Simulation summary

When rhombohedral quadruple perovskite Mn7HgO12 is calculated with PBE+U, the theoretical gap between filled and empty bands at the mesh's k-points, which can be wider than the band gap (0 if under 0.1 eV) is 0.00 eV.